1. Ni2GeO4 (Fd-3m): r²SCAN+rVV10 volume per atom 9.8 Å³/atom